Simulation summary

Compound & Space group & Case & Theory & Static permittivity \\
\hline
SrZrO$_2$Te & P4mm & - & DFT (PBEsol) & 17.7 \\
CsK$_2$Rb$_2$F$_5$ & C2/m & -3% axial strain along [001] at fixed cross-section & DFT (PBEsol) & 7.1 \\